First-principles data

bare Si(100), with buckled dimers (p(2×2)), C atom (in C4H10Al; bonded to 3 H and C; one of 2 alike) of reacted AlEt3 (split into C4H10Al (on Si) and C2H5 (on Si)), coverage 0.85 per nm² by PBEsol ΔSCF on r²SCAN+rVV10 geometries (remark: not checked against measurements; other products may be lower) -> C 1s core-level shift (CLS) referenced to the C atom with 3 H and one C as neighbors in an isolated triethylaluminum (TEA) molecule -0.93 eV
α-Al2O3 in R-3c, C on O's site next to a vacancy of O, charge +2, atom: C with 1 O at 1.75 Å and 3 Al at 1.96 to 2.13 Å, part of the defect by PBEsol ΔSCF on r²SCAN geometries (remark: such values missed their lab check; less sure, as charge may have moved towards the hole) -> C 1s XPS chemical shift vs. C on the Al site (q = +1) -6.62 eV
clean Mo(110) surface, C atom (in CO; bonded to O, and to 3 Mo of the surface) of reacted CO2 (split into O (on Mo) and CO (on Mo)), θ = 0.89 nm⁻² by PBEsol ΔSCF on r²SCAN+rVV10 geometries (remark: not checked against measurements; other products may be lower) -> C 1s chemical shift from carbon bonded to 2 O in the free CO2 molecule, vacuum-referenced by adding the adsorbate-free surface's work function -7.71 eV
dried amorphous SiO2 surface with strained, exposed Si and a free OH density of 1.4 nm⁻², C atom (bonded to H and 2 C; one of 4 alike) of intact adsorbed benzotriazole, θ = 0.69 nm⁻² by r²SCAN ΔSCF on r²SCAN+rVV10 geometries (remark: not checked against measurements; one small patch, and a learned potential made the glass; the surface is metastable, as it has a lower form) -> core-level C 1s binding-energy shift (relative to C bonded to H and 2 C in gaseous benzotriazole, 1.38 and 1.40 Å from its heavy neighbours) 0.80 eV, initial-state part of the C 1s shift (relative to C bonded to H and 2 C in gaseous benzotriazole, 1.38 and 1.40 Å from its heavy neighbours) 1.51 eV, final-state (screening) part of the C 1s shift (relative to C bonded to H and 2 C in gaseous benzotriazole, 1.38 and 1.40 Å from its heavy neighbours) -0.71 eV